DFT results

| crystal | space group | method | imaginary dielectric function ε2 (interband only) at 0.5 eV | imaginary dielectric function ε2 (interband only) at 0.75 eV | imaginary dielectric function ε2 (interband only) at 1 eV | imaginary dielectric function ε2 (interband only) at 1.25 eV | imaginary dielectric function ε2 (interband only) at 1.5 eV | imaginary dielectric function ε2 (interband only) at 2 eV |
|---|---|---|---|---|---|---|---|---|
| orthorhombic Ag₂GeHgSe₂Te₂ | #42 | r2SCAN+rVV10 | 3.4 | 4.2 | 5.5 | 5.4 | 7.4 | 7.8 |